Computed values

Crystal; Symmetry; Case; Theory; Result
Mg3NiO4; Pm-3m; transition: Néel; PBE+U linear response; "paramagnetic Curie temperature θp from linear-response theory -500 K; width of the magnon spectrum calculated by linear response 132 meV; magnon velocity from linear response 48.6 km s⁻¹"
MnFeGaSe4; I-4; transition: Curie; r2SCAN linear response; "paramagnetic Curie temperature θp from linear-response theory -868 K; width of the magnon spectrum calculated by linear response 96 meV"